First-principles data

According to HSE06, Se on O's site in alpha-Al2O3 (R-3c) (charge +1, spin 1/2, about C2 symmetry, nucleus: Al with 5 O at 1.75 to 2.11 Å and 1 Se at 2.18 Å, 2.18 Å from the atom with the most spin, mean of 2 alike) (remark: this charge is never the stable one) has a ²⁷Al CQ of -12.9 MHz, a nuclear quadrupole coupling asymmetry η of 0.50, an atomic spin population (Voronoi partitioning) of -0.002 electrons, a net s-electron spin within the atom's projector augmented-wave sphere of -0.002 electrons, a l = 1 component of the spin population in the atom's PAW sphere of -0.003 electrons and an integrated d spin density inside the atomic PAW sphere of -0.001 electrons.

At the DD-PBE0 on HSE06 geometries level, S at the O position complexed with Zr at the Si position (S_O–Zr_Si) in α-quartz SiO2 (charge +1, spin 1/2, about C1 symmetry, nucleus: Si with 3 O at 1.60 Å and 1 S at 2.13 Å, 2.13 Å from the atom with the most spin) (remark: the isotropic part lacks core polarization) shows a ²⁹Si isotropic hyperfine coupling constant of 27.5 MHz and a ²⁹Si anisotropic HFCC A_aniso (A∥ = A_iso + 2A_aniso) of 0.60 MHz.